Calculated properties

formula  space group  system  method  max. displacement of host atoms [Å]
monoclinic HfO2  P21/c  neutral Cu interstitial, 24-atom cell  PBEsol  0.314
Hf3S5Se  P3m1  neutral hafnium self-interstitial, 36-atom cell  PBE+D3(BJ)  0.156
ordered Hf0.5Zr0.5O2  Pmma  neutral interstitial lithium atom, 24-atom cell  PBEsol  0.329
elemental silicon  I41/amd  neutral interstitial fluorine atom, under -0.8% of biaxial strain in the (001) plane, 32-atom cell  PBEsol  0.579